| compound | symmetry | theory | density ρ [g/cc] | mean nearest-neighbor separation [Å] | lattice constant a [Å] | cell length c [Å] | ⟨dNN⟩ (Mg site, 5-fold coordination) [Å] |
|---|---|---|---|---|---|---|---|
| strontium magnesium titanium nitride (SrMgTi₂N₄) | P4mm, no. 99 | HSE06 | 4.103 | 1.983 | 3.768 | 7.516 | 2.568 |